Computed values

Compound	Space group	System	Theory	Remark	Result
free pair of neutral aluminum and bismuth atoms	-	lowest state found, referenced to the free atoms	scalar-relativistic LDA	not checked against measurements; lacks spin-orbit coupling, which matters here	interaction energy ΔE_int at 1.6 Å 9.777 eV; interaction energy ΔE_int at 1.8 Å 2.780 eV; interaction energy ΔE_int at 2 Å -0.434 eV; interaction energy ΔE_int at 2.2 Å -1.692 eV; interaction energy ΔE_int at 2.4 Å -2.334 eV
quartz (silicon dioxide)	P3221	Se-on-O substitution, charge -1, spin 1/2, about C1 symmetry, nucleus: O with 2 Si at 1.60 to 1.69 Å, 1.69 Å from the atom with the most spin	HSE06	this charge is never the stable one	smallest-magnitude principal value of the ¹⁷O hyperfine tensor -84.8 MHz; intermediate-magnitude principal value of the ¹⁷O hyperfine tensor -86.8 MHz; principal component of A(¹⁷O) with the largest absolute value -138 MHz; core contribution to the ¹⁷O Fermi contact term 12.6 MHz
Na-Ga co-doped wurtzite ZnO with 8.33% Na and 8.33% Ga on the cation sites	-	cell and ions relaxed to zero stress, one Zn40Na4Ga4O48 SQS cell, single ferroelectric domain	r2SCAN+rVV10	this method missed its lab check	piezoelectric charge coefficient (d33) 15.1 pm/V; piezoelectric charge coefficient (d31) -6.9 pm/V; piezoelectric charge coefficient (d15) -14.0 pm/V; d33,f (clamped film, along c) 7.24 pm/V
Al5Mo	R-3c	jump of one host Al atom into a neighboring Al vacancy, initial site Al 12c, final site equivalent by symmetry, separation 2.83 Å, fractional Δx = -0.33, Δy = -0.67, Δz = 0	r²SCAN	not checked against measurements	saddle-point energy relative to the initial state 0.53 eV
gaseous CH3CHFCH2	-	-	ωB97M-V//ωB97X-D3(BJ)	not checked against measurements	AIE (cation rearranges) 6.72 eV
amorphous In-Ga-Zn oxide (In:Ga:Zn = 2:1:3)	-	O atom (bonded to 2 In and 2 Zn at 1.95 to 2.35 Å), defect-free, quenched sample 2	r²SCAN	such values missed their lab check; a learned potential made the glass	¹⁷O quadrupole coupling C_Q (eQV_zz/h) 2.59 MHz; electric field gradient asymmetry parameter 0.09
gaseous Ir(NH2)2	-	name: diamidoiridium	binary-encounter-Bethe (BEB) theory on Hartree-Fock orbitals with an ωB97M-V threshold	not checked against measurements; Hartree-Fock's electronic state may differ from DFT's	rate coefficient for ionization by electron impact (Maxwell–Boltzmann distribution, k_BT_e = 2 eV) 5.4e-16 m³/s; rate coefficient for ionization by electron impact (Maxwell–Boltzmann distribution, k_BT_e = 3 eV) 3.5e-15 m³/s; rate coefficient for ionization by electron impact (Maxwell–Boltzmann distribution, k_BT_e = 5 eV) 1.9e-14 m³/s; rate coefficient for ionization by electron impact (Maxwell–Boltzmann distribution, k_BT_e = 10 eV) 8.8e-14 m³/s
a free-standing (100) film of 6 cation layers cut from non-polar orthorhombic (Pbcn) HfO2	-	indexed on a 4.9 × 5.7 × 5.2 Å cell, at -1.5% biaxial strain, bare	HSE06 on r2SCAN+rVV10 geometries	not checked against measurements; the k-mesh can miss a band edge	two-surface average ionization energy (IE) 8.35 eV; electron affinity χ (two-surface average) 2.95 eV; calculated band gap (counting any surface states) 5.4 eV
amorphous In-Ga-Zn oxide (In:Ga:Zn = 2:2:1)	-	In atom (bonded to 5 O; 2.81 Å from the defect) at interstitial H (charge +1; as a hydroxyl; nearest metals In at 2.6 Å, In at 2.8 Å, In at 2.9 Å, In at 3.0 Å and Ga at 3.1 Å)	LAK on r2SCAN geometries	such values missed their lab check, which had only other elements; a learned potential made the glass	¹¹⁵In quadrupole coupling C_Q (eQV_zz/h) 156 MHz
substitutional W on the Zr site in freestanding 1T-ZrS2 monolayer	-	-	HSE06	r2SCAN+rVV10 and HSE06 give different structures; such sites, shapes and spins missed their lab check	W–S bond length to the nearest neighbor (q = +1) 2.26 angstrom; Bader charge on W (q = +1) 1.91 e
EI fragmentation HC3N + e⁻ → [CH]⁺ + NCC + 2e⁻ (gas phase)	-	parent molecule: cyanoacetylene	B2GP-PLYP-D3(BJ)//ωB97X-D3(BJ)	this method's mean absolute error is over its lab check's limit	thermodynamic threshold (T = 0 K) 20.14 eV
polar orthorhombic (Pca21) HfO2 with Al on 6.25% of the cation sites and Nb on 6.25% of the cation sites	-	(001) film at 0% biaxial strain, one quasi-random Hf28Al2Nb2O64 cell	r²SCAN	not checked against measurements	orientationally averaged static dielectric constant, clamped cell 23.2; out-of-plane static dielectric constant at fixed strain 24.8; average high-frequency dielectric constant ε_∞ 4.74; static relative permittivity ε_r along the long axis a at constant strain 19.3; static relative permittivity ε_r along the b axis at constant strain 25.5; κ along the polar axis c (static, fixed strain) 24.8
Ca-doped monoclinic Hf0.5Zr0.5O2 (P21/c) with Ca on 6.25% of cation sites and charge-compensating vacancies on 3.12% of O sites	-	film constrained in plane to the (001) net of the polar phase, biaxially strained by +2%, own lowest-energy orientation, alloy modeled by one Hf15Zr15Ca2O62 SQS	PBEsol	not checked against measurements	orientationally averaged static dielectric constant, clamped cell 18.8; static out-of-plane κ at fixed strain, long and twofold axes in the film plane 21.0; average high-frequency dielectric constant ε_∞ 4.96; lowest principal clamped static permittivity ε^S 16.1; second-largest principal static permittivity at constant strain 19.3; largest principal static dielectric constant at fixed strain 21.1
InGaZnO4 (amorphous)	-	Zn atom (bonded to 6 O; 2.58 Å from the defect) at interstitial H (charge +1; as a hydroxyl; nearest metals Zn at 2.3 Å, Zn at 2.3 Å, Zn at 2.6 Å, Zn at 2.6 Å and In at 2.8 Å)	LAK on r2SCAN geometries	such values missed their lab check; a learned potential made the glass	⁶⁷Zn quadrupolar coupling constant C_Q -23.0 MHz
bare Ru(0001)	-	reaction [C2H5O]* + Hf(NMe2)4 → NMe2* + [C2H5O]Hf(NMe2)3 (Hf(NMe2)4 = tetrakis(dimethylamido)hafnium) at a full inhibitor layer of ethanol (bound by EtOH → C2H5O* + ½ H2; 5.7 per nm²), less one molecule per cell,, 1.57 nm² cell	optB88-vdW//r2SCAN+rVV10	not checked against measurements; from a constrained structure, not a true saddle; the top may be a constrained point on the way into the layer	transition-state energy referenced to the reactants at infinite separation 0.58 eV
lutetium monosilicide	Cmcm	off-stoichiometric, +0.2 at.% Lu	PBEsol + transition-state theory with r2SCAN vibrations	the same calculation in r2SCAN missed its lab check on diffusion in compounds; a lower path may exist	E_a(D_f.u., ∥ a, 300 °C) for net transport of whole formula units, non-tracer 4.71 eV; log10 of the mass-transport (not tracer) diffusion coefficient of whole formula units in cm²/s at 100 °C along the a axis -64.8; log10 of the mass-transport (not tracer) diffusion coefficient of whole formula units in cm²/s at 300 °C along the a axis -42.7; log10 of the mass-transport (not tracer) diffusion coefficient of whole formula units in cm²/s at 400 °C along the a axis -36.5